DFT results

LaAg in Cmcm was studied in DFT (PBEsol), where its lowest zone-centre optic mode frequency (negative when imaginary) equals 60.90 cm^-1, its EPC constant λ equals 0.919 and its electronic mean free path ℓ at 300 K equals 2.360 nm. AlGaS₃ in Cc was studied in BEEF-vdW, where its formation energy per atom equals -0.95 eV/atom. Within r²SCAN+rVV10, TiIn₄N₅ in I-4m2 is found to have a calculated VBM–CBM gap of 0.00 eV. HfSc3Ir2 in Fmm2 was studied in HSE06 hybrid DFT, where its elastic-constant Debye temperature TD equals 191.5 K. CaSn₃PbS₅ in Imm2 was studied in DFT (PBEsol) (remark: doubtful: the gap is so narrow that the bands may be crossed or inverted), where its calculated VBM–CBM gap equals 0.04 eV. Within r2SCAN meta-GGA, AlVO4 in P2/c is found to have a conduction-band effective mass of 2.01 mₑ. Within HSE06 hybrid DFT, RhPdAs in F-43m is found to have a calculated VBM–CBM gap of 0.00 eV. bismuth oxysulfide in Pnnm (under an applied pressure of 16 GPa) was studied in HSE06 hybrid DFT, where its calculated VBM–CBM gap equals 1.50 eV. Within HSE06 hybrid DFT, HfSnO₄ in Cmmm (under an applied pressure of 2.5 GPa) is found to have a calculated lowest direct bandgap of 4.263 eV. CsBrF₂ in R-3m ((0001) in-plane biaxial strain of +1.5%) was studied in r²SCAN+D3(BJ), where its mean atomic volume equals 23.5 Å³ per atom. Within MACE-MPA-0 (machine-learned potential), Tl2PBi in I-42d is found to have an elastic constant C44 of 9.50 GPa, a polycrystalline Poisson's ratio ν (Hill average) of 0.394, a polycrystalline longitudinal elastic wave velocity vl of 2.415 km s⁻¹, an isotropic aggregate VS of 1.010 km s⁻¹ and an elastic-constant Debye temperature TD of 104.8 K. LiSnBr3 in P21/m (+3.38% shear strain between [100] and [010]) was studied in r2SCAN meta-GGA (remark: without LO-TO splitting), where its ω_max(Γ) equals 329 cm^-1. Within DFT (PBEsol), Ba2IrZnN in P4/mmm is found to have a K0 of 66 GPa. Within DFT (PBEsol), LuZr₂N₃ in I4/mmm (remark: without LO-TO splitting) is found to have an ω_max(Γ) of 506 cm^-1. ZnInAlTe₄ in I-4 was studied in HISS+SOC, where its lowest zone-centre optic mode frequency (negative when imaginary) equals 59.28 cm^-1. Within r2SCAN meta-GGA, Ga₄P₂AsSb in I-42m (remark: without LO-TO splitting) is found to have an ω_max(Γ) of 338 cm^-1. Within r2SCAN meta-GGA, BaMg₂N₂ in P-3m1 (remark: without LO-TO splitting) is found to have an ω_max(Γ) of 498 cm^-1. NbPdGe in P6₃/mmc was studied in mBEEF, where its density of states within about 0.2 eV of the Fermi energy equals 0.561 states/eV per atom. Within DFT (PBEsol), HfTiVSi₆ in Cm is found to have a cell parameter a of 4.525 angstrom, a length of lattice vector b of 8.319 angstrom, a lattice parameter c of 6.879 angstrom, a D_calc of 5.847 g/cm^3, a mean nearest-neighbour distance of 2.584 angstrom and an interaxial angle β in the conventional cell of 102.1 degrees. Within SevenNet-l3i5 (machine-learned potential), Li₂CaOTe in P4/mmm is found to have a lowest zone-centre optic mode frequency (negative when imaginary) of 76.69 cm^-1. GeBi₂SeTe₃ in R3m ((11-20) in-plane biaxial strain of +3.6%) was studied in rVV10 (remark: without LO-TO splitting), where its ω_max(Γ) equals 164 cm^-1. C₂SbO₃ in C2/m was studied in MACE-MPA-0+D3(BJ) (machine-learned potential) (remark: doubtful: it relaxed to a cell whose proportions differ from the given one's by over 8%), where its K0 equals 22 GPa. Within N12, Na₄OCl₂ in I4/mmm is found to have a formation energy per atom of -1.46 eV/atom. ZrSnSSe3 in P3m1 (at 2 GPa) was studied in HSE06+D3, where its volume change equals -7.071 %.